Formula & Space group & System & Functional & ⁶⁹Ga quadrupole coupling constant [MHz] & EFG asymmetry parameter η & Atomic spin population (Voronoi partitioning) [electrons] & Integrated s spin density inside the atomic PAW sphere [electrons] & Atomic p spin population ρ$_p$ (PAW sphere) [electrons] & d-projected spin magnetization within the atom's PAW sphere [electrons] \\
\hline
wurtzite GaN & No. 186 & W at an interstitial site (W$_{\mathrm{i}}$), charge +1, spin 1/2, about Cs symmetry, nucleus: Ga with 4 N at 1.89 to 1.98 Å and 1 W at 2.57 Å, 2.57 Å from the atom with the most spin & HSE06 hybrid DFT & -27.4 & 0.82 & 0.010 & -0.002 & -0.001 & 0.004 \\